Simulation summary

Cd2CuCsTe3 (P2221) by HSE -> calculated bandgap energy 2.33 eV
AgLaBaS3 (Cmcm) by r2SCAN+rVV10 -> V/N 25.9 Å3/atom